1. gas-phase dissociation SiEt(NMe2)⁺ → Si(NMe2) + C2H5⁺: ωB97M-V//ωB97X-D3(BJ) (remark: not checked against measurements) 0 K dissociation energy 3.44 eV
2. gas-phase dissociation BCl(OMe)⁻ → BCl + OCH3⁻: ωB97M-V//ωB97X-D3(BJ) (remark: not checked against measurements) 0 K dissociation energy 3.55 eV
3. gas-phase dissociation CuCl(SMe2)⁻ (rearranged) → Cu(SMe2) + Cl⁻: ωB97M-V//ωB97X-D3(BJ) (remark: not checked against measurements; the double hybrid and the other functionals disagree) 0 K dissociation energy 2.49 eV
4. gas-phase dissociation SiMe2(tBu)⁻ → SiMe(tBu)⁻ + CH3: ωB97M-V//ωB97X-D3(BJ) (remark: not checked against measurements) 0 K dissociation energy 3.17 eV
5. gas-phase dissociation Al(acac)2⁺ → Al(acac) + acac⁺ (rearranged), acac: acetylacetonato: ωB97M-V//ωB97X-D3(BJ) (remark: not checked against measurements) 0 K dissociation energy 8.42 eV
6. dissociation of SiHFCl₂⁻ into SiHFCl⁻ and Cl in the gas phase: ωB97M-V//ωB97X-D3(BJ) (remark: not checked against measurements) 0 K dissociation energy 3.01 eV
7. gas-phase dissociation W(O)Me2⁻ → W(O)Me⁻ + CH3: ωB97M-V//ωB97X-D3(BJ) (remark: not checked against measurements) 0 K dissociation energy 3.02 eV
8. gas-phase dissociation TeMeCl⁻ → TeMe⁻ + Cl: ωB97M-V//ωB97X-D3(BJ) (remark: not checked against measurements) 0 K dissociation energy 2.47 eV
9. gas-phase dissociation Al(OEt)2⁺ (rearranged) → Al(OEt) + OEt⁺ (rearranged): ωB97M-V//ωB97X-D3(BJ) (remark: not checked against measurements) 0 K dissociation energy 2.23 eV
10. gas-phase dissociation AlH2(OiPr)⁺ → AlH2⁺ + OiPr: ωB97M-V//ωB97X-D3(BJ) (remark: not checked against measurements) 0 K dissociation energy 2.57 eV
11. the gas-phase dissociation AlMe(NMe2)⁻ → AlMe + NMe2⁻: ωB97M-V//ωB97X-D3(BJ) (remark: not checked against measurements) 0 K dissociation energy 2.82 eV
12. the gas-phase dissociation SiMe2(nPr)⁻ → SiMe(nPr)⁻ + CH3: ωB97M-V//ωB97X-D3(BJ) (remark: not checked against measurements) 0 K dissociation energy 3.21 eV
13. the gas-phase dissociation Si(NMe2)2(OEt)⁺ → Si(NMe2)2⁺ + OEt: ωB97M-V//ωB97X-D3(BJ) (remark: not checked against measurements; a structure keeps a stray imaginary mode) 0 K dissociation energy 5.18 eV
14. gas-phase dissociation Si(iPr)F3⁺ → SiF3⁺ + iPr: ωB97M-V//ωB97X-D3(BJ) (remark: not checked against measurements) 0 K dissociation energy 2.83 eV
15. the gas-phase dissociation TiCl(OMe)3⁻ → TiCl(OMe)2⁻ + OCH3: ωB97M-V//ωB97X-D3(BJ) (remark: not checked against measurements; a ground state's spin is unsure) 0 K dissociation energy 4.30 eV
16. gas-phase dissociation CrO2H(OiPr)⁻ → Cr(O)H(OiPr)⁻ + O: ωB97M-V//ωB97X-D3(BJ) (remark: not checked against measurements; the double hybrid and the other functionals disagree) 0 K dissociation energy 5.39 eV
17. the gas-phase dissociation NiClBr⁻ → NiBr⁻ + Cl: ωB97M-V//ωB97X-D3(BJ) (remark: not checked against measurements; a ground state's spin is unsure) 0 K dissociation energy 5.35 eV
18. Cl loss from LaCl₃(AsH₃)⁺ to give LaCl₂(AsH₃)⁺ in the gas phase: ωB97M-V//ωB97X-D3(BJ) (remark: not checked against measurements) 0 K dissociation energy 1.63 eV
19. gas-phase dissociation RhCp(CO)(SMe2)⁺ → RhCp(SMe2) + CO⁺: ωB97M-V//ωB97X-D3(BJ) (remark: not checked against measurements; a ground state's spin is unsure) 0 K dissociation energy 10.05 eV
20. gas-phase dissociation GaMe(OtBu)⁺ → GaMe + OtBu⁺ (rearranged): ωB97M-V//ωB97X-D3(BJ) (remark: not checked against measurements) 0 K dissociation energy 1.88 eV
21. F loss from CF₂⁺ to give CF⁺ in the gas phase: ωB97M-V//ωB97X-D3(BJ) (remark: not checked against measurements) 0 K dissociation energy 3.07 eV
22. the gas-phase dissociation GeF4(PMe3)⁻ (in loosely held pieces) → GeF3(PMe3) + F⁻: ωB97M-V//ωB97X-D3(BJ) (remark: not checked against measurements) 0 K dissociation energy 2.84 eV
23. gas-phase dissociation HfF4(NCMe)⁻ → HfF4⁻ + MeCN, NCMe: acetonitrile: ωB97M-V//ωB97X-D3(BJ) (remark: not checked against measurements) 0 K dissociation energy 1.15 eV
24. gas-phase dissociation HfCl3(OMe)⁻ → HfCl2(OMe) + Cl⁻: ωB97M-V//ωB97X-D3(BJ) (remark: not checked against measurements) 0 K dissociation energy 2.34 eV